{"compound": "(101)-oriented alpha-cristobalite SiO2 with 4.9 Q3 Si-OH surface sites per nm²", "system": "band of the O-H stretch of hydrogen-bonded OH bonded to Si (the highest in wavenumber of 3 such; one mode per cell) at the reacting site after the step O-SiMe3* + Sn(NMe2)4 → O-Sn(NMe2)3* + SiMe3(NMe2) (earlier: SiMe3(NMe2) binds at O-H and loses NMe2 as HNMe2), cell covering 1.6 square nanometres", "method": "r2SCAN+rVV10", "remark": "not checked against measurements; the product may have lower forms", "infrared intensity per cell for polarization perpendicular to the surface [km/mol]": 16}